According to r2SCAN, Ni2AuIn [P4/mmm] (on the lattice of Pd2AuIn) (remark: doubtful) has a mean Fermi velocity ⟨vF⟩ of 2.535 10⁵ m/s.
At the PBEsol level, LiGa2Ge [P4/mmm] (remark: doubtful) shows a mean Fermi velocity ⟨vF⟩ of 12.66 10⁵ m/s.
According to LDA, tetragonal Y₂PdAg [P4/mmm, #123] (under biaxial strain of +2% in the (110) plane) (remark: doubtful) has a mean Fermi velocity ⟨vF⟩ of 4.615 10⁵ m/s and an energy relative to the unstrained structure of 6.605 meV per atom.
At the HSE06 level, hexagonal GeCu [P6₃/mmc, #194] (remark: doubtful) shows a mean Fermi velocity ⟨vF⟩ of 12.56 10⁵ m/s.
At the PBEsol level, orthorhombic ordered TiSi₀.₅Ge₀.₅ [Cmmm, #65] (remark: doubtful) shows a mean Fermi velocity ⟨vF⟩ of 3.400 10⁵ m/s.
At the TM level, B2 MnPd [Pm-3m] (+1.2% biaxial strain in the (001) plane) (remark: not the ground state; doubtful) shows a mean Fermi velocity ⟨vF⟩ of 5.679 10⁵ m/s and an energy relative to the unstrained structure of 0.740 meV per atom.
At the r2SCAN level, tetragonal HfZrLiAg [P4mm, #99] (remark: doubtful) shows a mean Fermi velocity ⟨vF⟩ of 4.558 10⁵ m/s.
According to optB88-vdW, tetragonal SrAgLaIn [P4mm, #99] (remark: doubtful) has a mean Fermi velocity ⟨vF⟩ of 2.884 10⁵ m/s.
According to r2SCAN, Lu2ZrIn [P4/mmm] (on the lattice of Sc2ZrIn) (remark: doubtful) has a mean Fermi velocity ⟨vF⟩ of 3.746 10⁵ m/s.
According to vdW-DF3-opt2, L1₂-ordered Pt₃Ag has a mean Fermi velocity ⟨vF⟩ of 4.241 10⁵ m/s.
According to r2SCAN-L, tetragonal AgIn₂ [P4/mmm, #123] (remark: doubtful) has a mean Fermi velocity ⟨vF⟩ of 10.47 10⁵ m/s.
According to r2SCAN+SOC, Mg2PtCu [Cmmm] (on the lattice of Mg2PtPd) (remark: doubtful) has a mean Fermi velocity ⟨vF⟩ of 8.379 10⁵ m/s.
According to optB86b-vdW, Hf2ZnN [R-3m] (+1.2% biaxial strain in the (0001) plane) (remark: doubtful) has a mean Fermi velocity ⟨vF⟩ of 4.400 10⁵ m/s.
At the LDA+SOC level, B2 ZrZn (remark: doubtful) shows a mean Fermi velocity ⟨vF⟩ of 2.962 10⁵ m/s.
At the TM level, NiAs-type scandium monotelluride (+3% [11-20] uniaxial strain) (remark: doubtful) shows a mean Fermi velocity ⟨vF⟩ of 3.055 10⁵ m/s.
At the r2SCAN level, AgCuIn2 [Amm2] (remark: doubtful) shows a mean Fermi velocity ⟨vF⟩ of 11.99 10⁵ m/s.
According to PBEsol, tetragonal Nb₂PtPd [P4/mmm, #123] (remark: doubtful) has a mean Fermi velocity ⟨vF⟩ of 5.170 10⁵ m/s.
According to WC, Mg3Cd [Pm-3m] (remark: doubtful) has a mean Fermi velocity ⟨vF⟩ of 10.37 10⁵ m/s.
According to PBEsol, tetragonal MnAu₂ [I4/mmm, #139] (remark: doubtful) has a mean Fermi velocity ⟨vF⟩ of 8.036 10⁵ m/s.
At the LAK level, tetragonal AgNi₂Ga [P4/mmm, #123] (remark: doubtful) shows a mean Fermi velocity ⟨vF⟩ of 3.728 10⁵ m/s.
At the r2SCAN level, orthorhombic YRhC₂ [Amm2, #38] (-2% [010] uniaxial strain) (remark: doubtful) shows a mean Fermi velocity ⟨vF⟩ of 3.655 10⁵ m/s.
According to OFR2, tetragonal HfTaAl₂ [P4/mmm, #123] (remark: doubtful) has a mean Fermi velocity ⟨vF⟩ of 5.348 10⁵ m/s.
According to r2SCAN, MgMoRh2 [P4/mmm] (remark: doubtful) has a mean Fermi velocity ⟨vF⟩ of 5.094 10⁵ m/s.
According to mBEEF, orthorhombic CaLuGaSi [Amm2, #38] (remark: doubtful) has a mean Fermi velocity ⟨vF⟩ of 3.100 10⁵ m/s.